First-principles data

* F-terminated α-Al2O3(0001) (15.3 F/nm²), ligand transfer F* + Si(CH3)4 → CH3* + SiF(CH3)3, which hands CH3 to a top Al atom (originally bonded to 3 O and 3 F), 1.37 nm² cell: RPBE//r2SCAN+rVV10 (remark: not checked against measurements) adsorption energy before reaction (negative if bound) 0.16 eV, reaction energy (from the separated reactants to the separated products, in the surface's lowest form found) 1.45 eV
* elementary step CH3CH2CHC* + * → CH2CH2CHC* + H* on Ir(211): rev-vdW-DF2 (remark: this method missed its lab check) activation barrier from the adsorbed reactant 0.38 eV
* second transition state in the aqueous cleavage of the Si-O bond of SiF3-OSi(OH)3 (a cluster model of SiO2) by HF with acetic acid, 3 further explicit waters, etchant at 1 mol/L, its parts already together, associative path; at this point: Si-O forms: ωB97M-V/SMD//B3LYP-D4 Si-O Wiberg bond order (bond to the leaving group) 0.64, intrinsic atomic orbital charge on the central Si 2.04 e, intrinsic atomic orbital charge on the leaving O -1.02 e, Si-O Wiberg bond order (forming bond) 0.08
* layer of I* adatoms on Si-terminated HfSi(210) (axis convention b < c < a), 1.07 nm² cell: RPBE//rev-vdW-DF2 (remark: not checked against measurements) mean formation energy per adsorbate (0.9 per nm², against I2(g)) -1.48 eV, mean formation energy per adsorbate (1.9 per nm², against I2(g)) -1.46 eV, mean formation energy per adsorbate (2.8 per nm², against I2(g)) -1.30 eV, mean formation energy per adsorbate (3.7 per nm², against I2(g)) -1.30 eV, mean formation energy per adsorbate (4.7 per nm², against I2(g)) -1.23 eV, mean formation energy per adsorbate (5.6 per nm², against I2(g)) -1.16 eV
* bare Cu(111), reaction [C5H4N]* + Hf(NEtMe)4 → NEtMe* + [C5H4N]Hf(NEtMe)3* (Hf(NEtMe)4 = tetrakis(ethylmethylamido)hafnium) at a full inhibitor layer of pyridine (bound by pyridine → C5H4N* + ½ H2; 4.7 per nm²), less one molecule per cell,, 1.48 nm² cell, gas at 10 Pa: transition-state theory on r2SCAN+rVV10 (remark: not checked against measurements; a surface atom is drawn up, over an unknown barrier; from a constrained structure, not a true saddle; with estimated vibrations) log10 of the prefactor of the reaction from the adsorbed state in s⁻¹ (250 °C) 12.4, log10 of the rate constant of the reaction from the adsorbed state in s⁻¹ (250 °C) -17.0
* isolated neutral F–Ca atom pair, lowest electronic state found, spin-unrestricted: scalar-relativistic r2SCAN net number of unpaired spins (1 Å apart) 1, net number of unpaired spins (1.1 Å apart) 1, net number of unpaired spins (1.2 Å apart) 1, net number of unpaired spins (1.3 Å apart) 1, net number of unpaired spins (1.4 Å apart) 1, net number of unpaired spins (1.5 Å apart) 1
* MeCpH adsorbed on Sc/Si-terminated ScSi(010) (axes c < a < b), MeCpH: 1-methylcyclopentadiene: RPBE//rev-vdW-DF2 (remark: the same calculation in rev-vdW-DF2 missed its lab check) adsorption energy (negative if bound) -0.23 eV, formation energy (against CH4(g) and H2(g)) 6.90 eV
* O3 adsorbed on α-quartz SiO2(0001) with 9.7 geminal silanols per nm², coverage 0.70 per nm², intact: RPBE-D3//r2SCAN+rVV10 (remark: the same calculation in r2SCAN+rVV10 missed its lab check) adsorption energy (negative if bound) -0.10 eV